Computed values

orthorhombic Al3B2As5 (Imm2) by HSE -> calculated VBM–CBM gap 1.37 eV
trigonal Zn4SSe2Te (P3m1) by HSE -> calculated VBM–CBM gap 1.38 eV
tetragonal IrSn2 (I4/mcm) by r²SCAN+rVV10 -> calculated VBM–CBM gap 0.00 eV [measured: IrSn2 (Fm-3m): band gap = 0 eV (a metal, no gap)]
2H delafossite copper(I) aluminate, uniaxial strain ∥ [1-100]: -4.5% by HSE -> calculated VBM–CBM gap 3.47 eV